Computed values

When antisite disorder in Al3Li (space group Pm-3m) (chemical long-range order 0.74 on a scale from 0 for random to 1 for ordered) is calculated with GGA-PBEsol, the typical Li–Li nearest-neighbor distance is 2.84 Å, the typical separation of Li from its nearest Al neighbour is 2.81 Å and the typical Al–Al nearest-neighbor distance is 2.82 Å.